DFT results

[LDA] δ-molybdenum mononitride (space group P63mc, no. 186), neutral molybdenum vacancy (site 2 of 2), 32 atoms/cell: density of states within about 0.4 eV of the Fermi level = 0.429 states/eV per atom
[PW91] Y2AuCuSb4 (space group P-4m2): density of states within about 0.4 eV of the Fermi level = 0.270 states/eV per atom
[RPBE] In2PSb (space group R3m, no. 160): density of states within about 0.4 eV of the Fermi level = 0.046 states/eV per atom
[PBEsol] HfMoN2 (space group P-6, no. 174): density of states within about 0.4 eV of the Fermi level = 0.193 states/eV per atom